Computed values

rock-salt ZnO by rigid-ion Morse (force field) (remark: doubtful: it includes the strain energy of another functional's geometry) → energy difference ΔE with respect to the wurtzite phase -24.37 meV/atom
rock-salt CdS by DFT-PBE → energy difference ΔE with respect to the wurtzite phase 135.8 meV/atom
AlN in Pa-3 by DFT (LDA) → energy difference ΔE with respect to the wurtzite phase 406.5 meV/atom
InN in F-43m by DFT-PBEsol → energy difference ΔE with respect to the wurtzite phase 10.42 meV/atom
rock-salt InSb in Fm-3m by DFT (LDA) (remark: doubtful: it includes the strain energy of another functional's geometry) → energy difference ΔE with respect to the wurtzite phase 78.73 meV/atom
B3 MgO by rSCAN → energy difference ΔE with respect to the wurtzite phase 36.80 meV/atom
zinc-blende GaP in F-43m by DFT-PBE (remark: doubtful: it includes the strain energy of another functional's geometry) → energy difference ΔE with respect to the wurtzite phase -9.91 meV/atom
zinc-blende BP in F-43m by PBE+D3(BJ) → energy difference ΔE with respect to the wurtzite phase -12.71 meV/atom